Computed values

Task: estimate the r²SCAN molecular dynamics result for the recoil ejection of Al from the surface of clean (110)-oriented aluminum surface (one trajectory following a 5.462 eV push of Al directly away from the surface along its normal, 11 Al-Al bonds holding it, 1.28 Å beneath the uppermost atom, 0.90 nm² cell at 0 K).
Answer: elevation of Al relative to its starting height at an elapsed time of 8.59 fs 0.53 Å, elevation of Al relative to its starting height at an elapsed time of 17.82 fs 1.07 Å, elevation of Al relative to its starting height at an elapsed time of 25.88 fs 1.52 Å, elevation of Al relative to its starting height at an elapsed time of 35.66 fs 2.06 Å, elevation of Al relative to its starting height at an elapsed time of 43.9 fs 2.50 Å and elevation of Al relative to its starting height at an elapsed time of 54.2 fs 3.04 Å